First-principles data

rVV10 run on SrSnO2 (strontium tin oxide) (Cmc21, #36) finished: effective mass of electrons = 0.35 m0
PBE+D3(BJ) run on NbPtS4 (P2/m) finished: mean atomic volume = 18.9 A^3/atom
r2SCAN meta-GGA run on Na3IrMn2O6 (sodium iridium manganese oxide) (C2/m, #12) finished: total magnetic moment per atom = 0.67 μB per atom
r2SCAN meta-GGA run on SnGeC2 (Cm, #8), ε_biax = +0.5% in the (001) plane finished: theoretical direct band gap = 2.115 eV